DFT results

| formula | case | theory | remark | result |
|---|---|---|---|---|
| bare alpha-Al2O3 (0001) | Si atom (in C4H12NSi; bonded to 2 H and N, and to O of the surface) of reacted SiH3(NEt2) (split into C4H12NSi (on Al and O) and H (on Al)), at a coverage of 0.73/nm² | HSE06 ΔSCF on r2SCAN+rVV10 geometries | not checked against measurements; other products may be lower | core-level Si 2p3/2 binding-energy shift (relative to Si bonded to 3 H and N in gaseous SiH3(NEt2)) 0.45 eV |
| bare RuAl (110) substrate | Si atom (in ClSi; bonded to Cl, and to 2 Ru of the surface) of reacted SiH2Cl2 (split into ClSi (on Ru), 2 × H (on Ru) and Cl (on Al and Ru)), at a coverage of 1.00/nm² | PBEsol ΔSCF on r2SCAN+rVV10 geometries | not checked against measurements; other products may be lower | core-level Si 2p3/2 binding-energy shift (relative to Si bonded to 2 H and 2 Cl in gaseous SiH2Cl2, after adding the adsorbate-free surface's work function) -4.04 eV |
| a-HfO2 with OH coverage of 6.7 nm⁻² | Si atom (bonded to 3 C and Cl) of intact adsorbed SiMe3Cl, at a coverage of 0.84/nm² | PBEsol ΔSCF on r2SCAN+rVV10 geometries | not checked against measurements; one small patch, and a learned potential made the glass | core-level Si 2p3/2 binding-energy shift (relative to Si bonded to 3 C and Cl in gaseous SiMe3Cl) -0.78 eV |
| a-SiO2 with OH coverage of 4.1 nm⁻² | Si atom (in a molecule with no bond to the surface; bonded to 3 O and C) of intact adsorbed (3-aminopropyl)triethoxysilane, at a coverage of 0.69/nm² | PBEsol ΔSCF on r2SCAN+rVV10 geometries | not checked against measurements; one small patch, and a learned potential made the glass; the surface is metastable, as it has a lower form | core-level Si 2p3/2 binding-energy shift (relative to Si bonded to 3 O and C in gaseous APTES) 0.71 eV |
| clean β-Si3N4(0001) surface | Si atom (in C4H11NSi; bonded to 2 C and N, and to N of the surface) of reacted SiMe3(NMe2) (split into C4H11NSi (on N and Si), H (on N) and CH3 (on Si)), at a coverage of 0.67/nm² | HSE06 ΔSCF on r2SCAN+rVV10 geometries | not checked against measurements; the surface is metastable, as it has a lower form; other products may be lower | core-level Si 2p3/2 binding-energy shift (relative to Si bonded to N and 3 C in gaseous SiMe3(NMe2)) 1.97 eV |
| bare Si(100), with buckled dimers (p(2×2)) | Si atom (in Br3Si; bonded to 3 Br, and to Si of the surface) of reacted SiBr4 (split into Br3Si (on Si) and Br (on Si)), coverage 0.85 per nm² | HSE06 ΔSCF on r2SCAN+rVV10 geometries | not checked against measurements; other products may be lower | core-level Si 2p3/2 binding-energy shift (relative to Si bonded to 4 Br in gaseous SiBr4) -2.55 eV |
| clean a-InGaZnO4 slab | Si atom (bonded to 4 Cl, and to O of the surface) of intact adsorbed SiCl4, at a coverage of 0.86/nm² | PBEsol ΔSCF on r2SCAN+rVV10 geometries | not checked against measurements; one small patch, and a learned potential made the glass; at best metastable, as a reacted form is lower | core-level Si 2p3/2 binding-energy shift (relative to Si bonded to 4 Cl in gaseous SiCl4) -1.00 eV |
| clean monoclinic ZrO2(-111) surface | Si atom (in C3H9Si; bonded to 3 C, and to O of the surface) of reacted SiMe3Cl (split into C3H9Si (on O) and Cl (on Zr)), at a coverage of 0.75/nm² | r2SCAN ΔSCF on r2SCAN+rVV10 geometries | not checked against measurements; other products may be lower | core-level Si 2p3/2 binding-energy shift (relative to Si bonded to 3 C and Cl in gaseous SiMe3Cl) -1.04 eV; initial-state part of the Si 2p3/2 shift (relative to Si bonded to 3 C and Cl in gaseous SiMe3Cl) -0.03 eV; final-state (screening) part of the Si 2p3/2 shift (relative to Si bonded to 3 C and Cl in gaseous SiMe3Cl) -1.01 eV |
| bare (111)-oriented copper surface | Si atom (bonded to 3 H, and to 2 Cu of the surface) of intact adsorbed Si2H6, at a coverage of 1.14/nm² | r2SCAN ΔSCF on r2SCAN+rVV10 geometries | not checked against measurements; partly dissociated, with a bond stretched by over 18%; at best metastable, as a reacted form is lower | core-level Si 2p3/2 binding-energy shift (relative to Si bonded to 3 H and Si in gaseous Si2H6, after adding the adsorbate-free surface's work function) -1.93 eV; initial-state part of the Si 2p3/2 shift (relative to Si bonded to 3 H and Si in gaseous Si2H6, after adding the adsorbate-free surface's work function) 1.11 eV; final-state (screening) part of the Si 2p3/2 shift (relative to Si bonded to 3 H and Si in gaseous Si2H6, after adding the adsorbate-free surface's work function) -3.04 eV |
| Mo(110) surface with a 1/2 ML (2×1) oxygen overlayer in threefold sites | Si atom (bonded to 2 H, and to 3 Mo of the surface) of intact adsorbed Si2H6, at a coverage of 0.89/nm² | r2SCAN ΔSCF on r2SCAN+rVV10 geometries | not checked against measurements; partly dissociated, with a bond stretched by over 18% | core-level Si 2p3/2 binding-energy shift (relative to Si bonded to 3 H and Si in gaseous Si2H6, after adding the adsorbate-free surface's work function) -2.09 eV; initial-state part of the Si 2p3/2 shift (relative to Si bonded to 3 H and Si in gaseous Si2H6, after adding the adsorbate-free surface's work function) 0.94 eV; final-state (screening) part of the Si 2p3/2 shift (relative to Si bonded to 3 H and Si in gaseous Si2H6, after adding the adsorbate-free surface's work function) -3.03 eV |
| uncovered (111) face of CoSi2 with a terminal silicon–cobalt–silicon trilayer | Si atom (in F3Si; bonded to 3 F, and to Co of the surface) of reacted SiF4 (split into F3Si (on Co) and F (on Si)), at a coverage of 0.91/nm² | RPBE ΔSCF on r2SCAN+rVV10 geometries | not checked against measurements; other products may be lower | core-level Si 2p3/2 binding-energy shift (relative to Si bonded to 4 F in gaseous SiF4, after adding the adsorbate-free surface's work function) -5.09 eV |
| zinc-blende ZnS(110), with one H2S for each top Zn, a third of them split into SH and H | Si atom (in C3H9Si; bonded to 3 C, and to S of the surface) of the adsorbed product of the step S-H* + SiMe3(NMe2) → S-SiMe3* + HNMe2, at a coverage of 0.82/nm² | PBEsol ΔSCF on r2SCAN+rVV10 geometries | not checked against measurements; the surface is metastable, as it has a lower form; the product may have lower forms | core-level Si 2p3/2 binding-energy shift (relative to Si bonded to N and 3 C in gaseous SiMe3(NMe2)) -0.03 eV |
| bare (0001)-oriented ruthenium surface | Si atom (in C8H20N2Si; bonded to 2 N, and to 2 Ru of the surface) of reacted SiH2(NEt2)2 (split into C8H20N2Si (on Ru) and 2 × H (on Ru)), at a coverage of 0.63/nm² | PBEsol ΔSCF on r2SCAN+rVV10 geometries | not checked against measurements; other products may be lower | core-level Si 2p3/2 binding-energy shift (relative to Si bonded to 2 H and 2 N in gaseous SiH2(NEt2)2, after adding the adsorbate-free surface's work function) -0.60 eV |
| bare NiSi(010), in the setting Pnma, whose b is the shortest axis | Si atom (in H7NSi3; bonded to 3 H and N) of reacted trisilylamine (split into H7NSi3 (on Ni and Si), H (on Si) and H (on Ni)), coverage 0.89 per nm² | PBEsol ΔSCF on r2SCAN+rVV10 geometries | not checked against measurements; the thin slab distorts; the surface is metastable, as it has a lower form; other products may be lower | core-level Si 2p3/2 binding-energy shift (relative to Si bonded to 3 H and N in gaseous SiH3(NSi2H6), after adding the adsorbate-free surface's work function) -1.23 eV |
| bare (0001)-oriented cobalt surface | Si atom (in C2H6Si; bonded to 2 C, and to 2 Co of the surface) of the adsorbed product of the step SiMe3* → SiMe2* + Me* (earlier: SiMe3(NMe2) dissociates at its bond to NMe2), at a coverage of 1.19/nm² | PBEsol ΔSCF on r2SCAN+rVV10 geometries | not checked against measurements; the product may have lower forms | core-level Si 2p3/2 binding-energy shift (relative to Si bonded to N and 3 C in gaseous SiMe3(NMe2), after adding the adsorbate-free surface's work function) -1.46 eV |
| bare TiN(100) | Si atom (bonded to H and 3 Cl, and to N of the surface) of intact adsorbed SiHCl3, coverage 0.86 per nm² | PBEsol ΔSCF on r2SCAN+rVV10 geometries | not checked against measurements; at best metastable, as a reacted form is lower | core-level Si 2p3/2 binding-energy shift (relative to Si bonded to H and 3 Cl in gaseous SiHCl3, after adding the adsorbate-free surface's work function) -4.68 eV |
| AlN(0001) surface with 3/4 of the topmost Al atoms terminated by NH2 and the remaining 1/4 by NH3 | Si atom (in Cl5Si2; bonded to 3 Cl and Si) of reacted Si2Cl6 (split into Cl5H2NSi2 (with NH2 from the slab, with no bond to the surface) and Cl (on Al)), at a coverage of 1.00/nm² | PBEsol ΔSCF on r2SCAN+rVV10 geometries | not checked against measurements; the slab has an unscreened polarization field; other products may be lower | core-level Si 2p3/2 binding-energy shift (relative to Si bonded to 3 Cl and Si in gaseous Si2Cl6) -1.90 eV |
| bare NiAl(110) | Si atom (bonded to 3 H, and to 2 Ni of the surface) of intact adsorbed SiH3, coverage 1.08 per nm² | PBEsol ΔSCF on r2SCAN+rVV10 geometries | not checked against measurements | core-level Si 2p3/2 binding-energy shift (relative to Si bonded to 4 H in gaseous SiH4, after adding the adsorbate-free surface's work function) -2.54 eV |
| bare (111)-oriented rhodium surface | Si atom (bonded to 3 Rh of the surface) of the adsorbed product of the step SiH3* → SiH2* + H* (earlier: SiH4 dissociates at its bond to H), at a coverage of 1.01/nm² | PBEsol ΔSCF on r2SCAN+rVV10 geometries | not checked against measurements; two H had left the Si atom beforehand, which the equation doesn't show; the product may have lower forms | core-level Si 2p3/2 binding-energy shift (relative to Si bonded to 4 H in gaseous SiH4, after adding the adsorbate-free surface's work function) -2.94 eV |